DFT results

formula; space group; functional; mean atoms-in-molecules (AIM) charge on Gd [e]; mean atoms-in-molecules (AIM) charge on Au [e]; mean atoms-in-molecules (AIM) charge on Bi [e]
Gd3Au3Bi4; I-43d; r2SCAN+rVV10; 1.63; -1.15; -0.36